Calculated properties

## ZrAu6Ag in C2/m, neutral Au vacancy (next to 2 Ag, 8 Au and 2 Zr), 32-atom cell, from the pure elements
PBEsol results
formation energy: 1.22 eV

## Hf₃Zr₂S₉Se in P3m1, No. 156, P-on-S substitution (site 7 of 9), substituted fraction x = 1/27
rVV10 results
remark: doubtful
total spin moment ms of the cell: 0.123 μ_B
maximum local spin moment: 0.035 μ_B

## ZrAgAl in P31m, No. 157
MS-B86bl results
mean density of states in a window of roughly ±0.4 eV centred on EF: 0.511 states/eV per atom

## Hf₄Ti₂CN₅ in P1, No. 1, neutral Hf vacancy defect (site 2 of 4), relative to the pure elements, supercell of 24 atoms
MACE-MPA-0 (machine-learned potential) results
formation energy: 3.23 eV